Simulation summary

- rutile SnO2 (P42/mnm), Os on Sn's site, charge +1, spin 3/2, about D2h symmetry, nucleus: Sn with 6 O at 2.05 to 2.13 Å, 3.74 Å from the atom with the most spin, mean of 4 alike: hybrid DFT (HSE06) (remark: the isotropic part lacks core polarization) a_iso(¹¹⁹Sn) -20.6 MHz, A_dip(¹¹⁹Sn) (A∥ = A_iso + 2A_dip) -1.54 MHz